Calculated properties

crystal, symmetry, system, theory, remark, ionisation energy [eV], observed
LiVTiSe4, Cm, "(010) surface, 8.7 Å film", r²SCAN, doubtful, 5.32, -
Cs2MnBr6, Fm-3m, "(110) surface, 11.2 Å film", HSE, -, 7.03, -
ZrF₄ (zirconium(IV) fluoride), Ccce, "atomically thin sheet, layer count 3", AM05, -, 9.74, -
YRhBi₂(100) slab, P4/nmm, 4.5 Å thick film, HSE, -, 4.22, -
Ag₂Cr₂SnS₆(010) slab, C2/m, 10.7 Å thick film, r²SCAN, -, 5.77, -
Ga₅N₂P₂Sb(112̄0) slab, R3m, 5.5 Å thick film, r²SCAN, -, 4.73, -
TiVO₄, -, "(010) thin film, film thickness ca. 8 Å, Miller indices {100} referred to the underlying tetragonal lattice", HSE, doubtful, 5.73, -
RbKSe₅(010) slab, Cm, 16.8 Å thick film, DFT-LDA, "doubtful: the cells may differ in a second way, such as a distortion that only some of them made, so their differences needn't come from the stated change", 4.39, -
ZrTiS4, P2/m, "sheet, 2 layers", r²SCAN+D3(BJ), -, 6.42, -
HgZn₂Se₃(010) slab, Cc, 6.2 Å thick film, r²SCAN+rVV10, -, 5.80, -
InSbSeTe₂, -, "neutral Te-site vacancy (VTe) (next to 3 In) in a sheet, periodic cell with 35 atoms", GGA-PBEsol, doubtful, 4.62, -
Na2US3, C2/m, "(010) surface, 11.9 Å film", GGA-PBEsol, -, 3.51, -
Sr₂MgS₃(101̄0) slab, P3̄m1, 14.0 Å thick film, DFT-LDA, -, 4.27, -
BaRuPtO₆(112̄0) slab, P312, 10.5 Å thick film, r²SCAN+rVV10, -, 5.65, -
BiSbTe2Se, -, sheet, PBEsol+D3(BJ), -, 5.34, -
Rb₂CdSnTe₄(100) slab, I4̄2m, 4.4 Å thick film, GGA-PBEsol, -, 5.30, -
InAlP2, I-42d, "(110) surface, 8.0 Å film", GGA-PBEsol, -, 5.55, -
GaAs (gallium monoarsenide), P4₂/mnm, "(100) surface, 17.3 Å thick film", r²SCAN+D3(BJ), -, 5.28, "GaAs (F-43m): ionisation energy 5.4 eV (single crystal, (100) face, 298 K, photoemission yield spectroscopy)"
ordered Cs₀.₅Li₀.₅I(100) slab, Immm, 11.7 Å thick film, MGGAC, -, 6.00, -
ordered Sn₀.₂Ge₀.₄Si₀.₄(110) slab, C2/m, H-capped slab of thickness 8.0 Å, HSE03, -, 5.10, -
ordered MoSe₁.₆Te₀.₄, -, "neutral Se-site vacancy (VSe) (site 7 of 8) in a sheet, periodic cell with 30 atoms", HSE06@PBE, -, 5.25, -
CsTlTe(112̄0) slab, P3m1, 12.4 Å thick film, HISS+SOC, -, 4.04, -
InAt₃, C2/m, "atomically thin sheet, 1L", r²SCAN+SOC, -, 5.14, -
BaTiV₂O₈(110) slab, C2/m, 14.1 Å thick film, GGA-PBEsol, -, 4.95, -
SrAuSbSe3, P21/m, "(010) surface, 6.0 Å film", rMS-RPBEl, -, 4.60, -
K2NiF4-type dibarium stannate(100) slab, -, 6.2 Å thick film, GGA-PBEsol, -, 3.93, -
GaAl4AsSb4, R3m, "(11-20) surface, 8.6 Å film", r²SCAN+D3(BJ), -, 5.13, -
Cs₂CrF₆(110) slab, Fm3̄m, 12.6 Å thick film, r²SCAN+rVV10, -, 6.52, -
RhBr₃ (rhodium bromide), -, "S replacing Br (SBr) in a sheet, sublattice concentration 1/24", r²SCAN, doubtful, 6.42, -
Fr2Na3Br5, C2/m, "(010) surface, 9.3 Å film", GGA-PBEsol, -, 5.77, -
AlBiSe, P2₁/m, "atomically thin sheet, layer count 2", DFT-LDA, -, 4.63, -
Ti2Sn3S6Se4, C2/m, "sheet, 1 layer", r²SCAN+D3(BJ), -, 6.07, -